We ran r2SCAN+rVV10 on PdCaO2 (P4/mmm) and found that its net spin moment is 0.00 Bohr magnetons per atom.
When ZnHPTeO6 (P2_1) is calculated with vdW-DF-cx, the net spin moment is 0.00 Bohr magnetons per atom.